{"compound": "Ir", "space_group": "Fm3̄m", "system": "unsupported (100) film with a thickness of 1.73 nm, made, 9 monolayers, 300 K, transport along [001]", "method": "PBEsol on rescaled r2SCAN geometries", "remark": "not checked against measurements", "ballistic conductance per unit width [G₀/nm]": 37.1, "ballistic conductance per unit area [×10¹⁵ S/m²]": 1.66, "specific ballistic conductance (G/A) divided by its bulk value": 0.808, "bulk-normalized conductivity (CRTA, same τ as bulk)": 0.661}
{"compound": "fragmentation Ta(HF)(NH)F₄(a) → Ta(NH)F₄(a) + HF(a) on (101̄1)-oriented ε-TaN with nitrogen termination", "method": "harmonic transition-state theory on RPBE//rev-vdW-DF2", "remark": "a bond is so stretched that an adsorbate may be little more than its pieces; freeing the products takes more than this barrier; no saddle was found on the path; a reactant or product has no intact minimum", "log10(kf/s⁻¹) at 200 °C": 13.0, "log10(kf/s⁻¹) at 300 °C": 13.1, "log10(kf/s⁻¹) at 400 °C": 13.1}
{"compound": "SiH₃N(CH₃)₂ adsorbate on Si-terminated RhSi(011) with the MnP structure (lattice axes b < a < c)", "method": "r2SCAN+rVV10//rev-vdW-DF2", "remark": "the same calculation in rev-vdW-DF2 missed its lab check on binding energies; some starts fell apart, so it may be short-lived", "harmonic free energy of adsorption at 10 Pa and 200 °C [eV]": -0.55, "harmonic free energy of adsorption at 10 Pa and 300 °C [eV]": -0.26, "harmonic free energy of adsorption at 10 Pa and 400 °C [eV]": 0.03}
{"compound": "β-Si3N4", "space_group": "P63/m", "system": "vacancy of Si next to interstitial O, charge -3, Cs symmetry, atom: the defect's O, with 1 N as neighbours", "method": "HSE06 at r2SCAN's lattice", "remark": "the defect has a further local mode, which wasn't calculated", "ωE (stiffest axis, all other atoms clamped) [cm-1]": 878}
{"compound": "low-density amorphous structure of InGaZnO₄ at 4.75 grams per cubic centimetre", "system": "Zn atom (neighbours O at 1.94, 1.95, 1.95 and 2.01 Å; nearest metal In at 2.95 Å), defect-free, melt-quenched sample 7", "method": "HSE06 ΔSCF on r2SCAN geometries", "remark": "not checked against measurements; a learned potential made the glass", "zinc 2p core-level binding energy minus its mean value in the film without defects [eV]": -0.49}
{"compound": "C₂H₆(ads) → 2 CH₃(ads) on NbSi₂(101̄2) with Si termination", "method": "rev-vdW-DF2", "carbon–carbon distance in the transition structure (bond being broken) [Å]": 2.25, "imaginary frequency of the transition state (magnitude, rigid slab) [cm-1]": 736, "transition-state net Bader charge of the adsorbate [e]": -0.25, "zero-point energy correction to the forward activation energy [eV]": -0.15}
{"compound": "NiAl", "space_group": "Pm3̄m", "system": "unsupported (100) film with a thickness of 0.72 nm, made, 5 atomic layers thick, Al-terminated top and bottom, top side covered with 6.1 ordered H adatoms per nm²", "method": "DFT-r2SCAN", "perpendicular offset Δz of H above the highest-lying atom of the film [Å]": 1.60, "shortest H–Al adsorbate–substrate distance [Å]": 1.60}
{"compound": "clean CoSi₂(111) with the surface stacking sequence Si/Co/Si", "system": "F atom (in F5W; bonded to W, and to Si of the surface; one of 2 alike) of reacted WF6 (split into F5W (on Co and Si) and F (on Si)), adsorbed at a surface density of 0.91 × 10¹⁴ per cm²", "method": "PBEsol ΔSCF on r2SCAN+rVV10 geometries", "remark": "its lab check passed, but had no case like this; other products may be lower", "F 1s binding energy (referenced to the Fermi level, calibrated to one measured line) [eV]": 685.48}
{"compound": "pristine Ru(0001)", "system": "reaction Ru(tmm)(CO)3 → C7H5O3Ru* + H* (by C-H scission; Ru(tmm)(CO)3 = tricarbonyl(trimethylenemethane)ruthenium) at a full inhibitor layer of 2,2,6,6-tetramethyl-3,5-heptanedione (enol) (bound by Hthd → C11H19O2* + ½ H2; 1.9 per nm²), 1.57 nm² surface unit cell", "method": "optB88-vdW//r2SCAN+rVV10", "remark": "not checked against measurements; the inhibitors move aside, over an unknown barrier", "reaction energy before product desorption, relative to the separated reactants [eV]": 1.15}
{"compound": "hexafluoroacetylacetone (enol) adsorbed on bare AlN(10-10)", "system": "coverage 1.08 per nm², intact", "method": "r2SCAN+rVV10", "remark": "at best metastable, as a reacted form is lower in r2SCAN+rVV10", "closest bonding distance of adsorbate F to surface Al [Å]": 1.95, "closest bonding distance of adsorbate O to surface Al [Å]": 1.79, "closest bonding distance of adsorbate C to surface N [Å]": 1.50, "shortest H-bond distance r(H···N), adsorbate O-H donor [Å]": 1.73, "largest adsorption-induced change in C-F bond length [Å]": 0.177, "largest change in C-C bond length on adsorption [Å]": 0.145}
{"compound": "monoclinic HfO₂", "space_group": "P2₁/c", "system": "interstitial C atom (Cᵢ), N↑ − N↓ equivalent to 1 μB at q = -3 and 0 μB at q = -4, higher-lying local minimum at q = -4", "method": "DFT-r2SCAN", "remark": "one charge is never the lowest (negative U); the same atoms are lower as another defect; such barriers missed their lab check, and real ones can be far lower", "classical barrier to electron trapping by the defect in charge state -3, from configuration-coordinate curves [eV]": 0.04, "Marcus-theory energy barrier to electron capture, initial charge -3 [eV]": 0.04}
{"compound": "the reaction SiFN(CH3)2* → SiN(CH3)2* + F* on Si-terminated C54-TiSi2(111)", "method": "harmonic transition-state theory on optB88-vdW//rev-vdW-DF2", "remark": "the same calculation in rev-vdW-DF2 missed its lab check on barriers", "log10(kf/s⁻¹) at 200 °C": 5.5, "log10(kf/s⁻¹) at 300 °C": 7.0, "log10(kf/s⁻¹) at 400 °C": 8.1, "log10 of the site-normalized backward rate constant in s⁻¹ at unit coverages, 300 °C": 9.7}
{"compound": "lone Ru adatom on the Ir-alloyed Cu(100) surface, with Ir in 25% of top-layer sites", "method": "RPBE", "remark": "the same calculation in r2SCAN+rVV10 missed its lab check on metal adatoms; the adatom is metastable, as it's lower once it enters or rearranges the surface; the added element's arrangement is assumed", "adsorption energy relative to the free atom (negative = bound) [eV]": -3.992}
{"compound": "bare W(110) surface", "system": "N atom (bonded to N, and to 3 W of the surface; one of 2 alike) of intact adsorbed N2, adsorbed at a surface density of 0.88 × 10¹⁴ per cm²", "method": "r2SCAN ΔSCF on r2SCAN+rVV10 geometries", "remark": "not checked against measurements", "N 1s binding energy shift relative to N bonded to N in gas-phase N₂, after adding the work function of the adsorbate-free surface [eV]": -6.44, "N 1s BE shift due to initial-state effects (reference: N attached to one N in an isolated N₂ molecule, after addition of the work function of the surface without adsorbate) [eV]": 0.09, "core-hole screening component of the N 1s XPS shift relative to N-bonded N in gaseous N₂ after adding the work function of the surface without the adsorbate [eV]": -6.53}
{"compound": "diamond cubic Si", "space_group": "Fd3̄m", "system": "Au-H pair (Au_Si–Hᵢ), total magnetic moment 2 μB for q = 0 and 1 μB for q = -1", "method": "HISS", "remark": "the spin is unsure", "configuration-coordinate difference ΔQ between the q = 0 and q = -1 equilibrium geometries [amu^½ Å]": 3.76, "max. atomic displacement, 0/-1 [Å]": 0.76}
{"compound": "gaseous Co(SiH3)(CO)4", "system": "name: tetracarbonyl(silyl)cobalt", "method": "ωB97X-D3(BJ)", "d(Co–Si) [Å]": 2.300, "distance from the Co centre to the nearest ligand C atom [Å]": 1.791, "longest Co–C distance from the central atom to a ligand [Å]": 1.806, "minimum C-Co-C angle [°]": 98, "largest C–Co–C bond angle [°]": 118, "narrowest C–Co–Si angle [°]": 82}
{"compound": "a-InGaO (In:Ga = 1:5)", "system": "O atom (bonded to 1 In and 2 Ga at 1.82 to 2.16 Å), defect-free, melt-quenched sample 2", "method": "LAK on r2SCAN geometries", "remark": "such values missed their lab check; a learned potential made the glass", "¹⁷O quadrupole coupling constant (C_Q) [MHz]": 5.64}
{"compound": "Y-doped wurtzite AlN with Y on 8.33% of cation sites", "system": "zero stress, single Al₄₄Y₄N₄₈ SQS, lowest-energy unconstrained switching path found, 48 f.u. reversed", "method": "r2SCAN+rVV10", "saddle-point volume per cation site [Å^3]": 22.20, "c/a ratio at the transition state": 1.606, "calculated bandgap energy (at the transition state) [eV]": 3.90}
{"compound": "hydroxylated α-cristobalite SiO₂(101) (single silanols, 4.9 OH/nm²)", "system": "Cl atom (in Cl2HSi; bonded to Si; one of 2 alike) of the adsorbed product of the step O-H* + SiHCl3 → O-SiHCl2* + HCl, adsorbed at a surface density of 0.61 × 10¹⁴ per cm²", "method": "r2SCAN+rVV10", "remark": "the product may have lower forms", "interatomic distance between bonded Cl and Si atoms [Å]": 2.04, "vertical distance above the highest heavy atom of the adsorbate-free surface [Å]": 2.0}
{"compound": "the reaction NH* + O* → OH* + N* on Ru/Si-terminated CsCl-type RuSi(110)", "method": "optB88-vdW//rev-vdW-DF2", "remark": "the same calculation in rev-vdW-DF2 missed its lab check", "ΔE‡ from the separately adsorbed reactants [eV]": 1.20}
{"compound": "amorphous In-Ga-Zn-O (In:Ga:Zn = 5:1:3)", "system": "Zn atom (bonded to 4 O; 2.39 Å from the defect) at interstitial H (charge +1; as a hydroxyl; nearest metals Zn at 2.4 Å, In at 2.6 Å, Ga at 2.6 Å, In at 2.8 Å and In at 3.1 Å)", "method": "DFT-r2SCAN", "remark": "such values missed their lab check; a learned potential made the glass; the sign means little, as η is near 1", "C_Q(⁶⁷Zn) [MHz]": 25.1, "quadrupole asymmetry parameter η": 0.92}
{"compound": "aqueous cleavage of the Si-Si bond of SiH-Si across the dimer of a nine-atom cage cut from Si(100) and capped with H (a cluster model of silicon) by HF", "system": "microsolvated by 3 additional H2O, c(etchant) = 1 mol/L, direct path without an adduct", "method": "ωB97M-V/SMD//B3LYP-D4", "remark": "this method missed its lab check; no saddle was found, so a constrained structure stands in for it", "electronic energy of the first transition state relative to the separated reactants (Si-F forms, Si-Si breaks and 2 H transfers) [kJ/mol]": 45.6}
{"compound": "gaseous AlF3⁻", "system": "doublet, anion of: aluminium trifluoride", "method": "ωB97X-D3(BJ)", "vibrational zero-point energy [eV]": 0.178}
{"compound": "dissociation of gas-phase ReOF₂⁺ into ReOF⁺ and F", "method": "ωB97M-V//ωB97X-D3(BJ)", "remark": "not checked against measurements; a ground state's spin is unsure", "ΔE_diss(0 K) [eV]": 5.02}
{"compound": "near-interfacial V_O defect containing 2 added H atoms, a-Al₂O₃ on a-InGaZn₄O₇", "system": "0.7 Å from interface 1 on the amorphous Al₂O₃ side", "method": "DFT-HSE06", "remark": "one site in one model; includes a wider rearrangement of the stack; a lower structure may be missing; the passivant doesn't stay bonded at the defect; not checked against measurements", "energy gained by binding 2 separate interstitial H atoms from 4.5 Å into a-Al₂O₃ (positive if bound), EF at the top of the a-InGaZn₄O₇ valence band [eV]": -0.38, "Eb (positive = bound) vs. 2 isolated interstitial H atoms 4.5 Å into a-Al₂O₃, EF at midgap of a-InGaZn₄O₇ [eV]": -0.38, "Eb (positive = bound) vs. 2 isolated interstitial H atoms 4.5 Å into a-Al₂O₃, EF at the CBM of a-InGaZn₄O₇ [eV]": -0.38}
{"compound": "zinc blende BP", "space_group": "F4̄3m", "system": "interstitial O atom (Oᵢ), electrically neutral", "method": "DFT-r2SCAN", "remark": "rough, as an atom is too loosely held to be harmonic", "minimum principal value of the onsite force-constant tensor Φii of the oxygen atom [eV/Å²]": 1.7, "middle eigenvalue of the on-site force-constant matrix of O [eV/Å²]": 7.7, "on-site IFC of O (stiffest axis) [eV/Å²]": 77.7}
{"compound": "amorphous In-Ga-Zn-O (In:Ga:Zn = 4:2:3)", "system": "O atom (bonded to 2 In, 1 Ga and 1 Zn at 1.97 to 2.20 Å), defect-free, melt-quenched sample 6", "method": "r2SCAN with semicore states", "remark": "such values missed their lab check; a learned potential made the glass", "¹⁷O quadrupole coupling constant (C_Q) [MHz]": -2.33}
{"compound": "the gas-phase dissociative electron attachment e⁻ + IrI(CO) → Ir(CO)⁻ + I", "method": "PBE0-D3(BJ)//ωB97X-D3(BJ)", "remark": "not checked against measurements; a ground state's spin is unsure", "reaction threshold energy from thermochemistry at 0 K [eV]": 1.26}
{"compound": "atomic Si adsorbed on Co/Si-terminated CoSi(100) precovered with 7.7 O per nm²", "system": "1.17 nm² surface supercell", "method": "RPBE//rev-vdW-DF2", "remark": "the same calculation in rev-vdW-DF2 missed its lab check on clean surfaces; the layer rearranges into a lower form than its reference; the layer has a lower arrangement that the search missed", "formation energy (reference species: SiH₄(g), H₂(g)) [eV]": 0.16, "change in adsorption energy relative to the clean surface (positive = weaker binding) [eV]": 0.21}
{"compound": "the gas-phase ion-pair formation e⁻ + SiF4 → SiF3⁺ + F⁻ + e⁻", "method": "CCSD(T)//ωB97X-D3(BJ)", "remark": "not checked against measurements", "reaction threshold energy from thermochemistry at 0 K [eV]": 12.82}
{"compound": "yttrium–technetium neutral-atom pair in isolation", "system": "lowest electronic state found, interaction energy divided by the bare nuclear Coulomb repulsion", "method": "scalar-relativistic r2SCAN", "remark": "not checked against measurements", "screening function at an interatomic distance of 0.7 Å": 0.0238, "screening function at an interatomic distance of 0.8 Å": 0.0167, "screening function at an interatomic distance of 0.9 Å": 0.0114}
{"compound": "B2 RuAl", "space_group": "Pm3̄m", "system": "Mo atom occupying an Al lattice site (Mo_Al)", "method": "DFT-PBEsol", "remark": "not checked against measurements", "trace of the relaxation volume tensor [Å^3]": 2.8, "formation energy sensitivity to equibiaxial tensile strain in the (001) plane, ∂E_form/∂ε [meV/%]": -40, "strain derivative of the defect formation energy under uniaxial tension along [100] [meV/%]": -13}